[r2SCAN+rVV10] amorphous SiO2 with 4.1 OH/nm², band of the symmetric C-H stretch of CH2 bonded to C and N (2 modes per cell) at the reacting site before the step O-H* + (O)2Hf(NEtMe)2* → (O)3Hf(NEtMe)* + HNEtMe (earlier: Hf(NEtMe)4 binds at O-H and loses NEtMe as HNEtMe, then the grafted group loses NEtMe as HNEtMe to another O-H), 1.5 nm² cell (remark: such values missed their lab check in r2SCAN+rVV10; one small patch, and a learned potential made the glass): harmonic vibrational frequency (intensity-weighted average) = 2956 cm⁻¹, fundamental frequency in the Morse oscillator model = 2820 cm⁻¹, vibrational wavenumber in the harmonic approximation with hydrogen exchanged for deuterium = 2150 cm⁻¹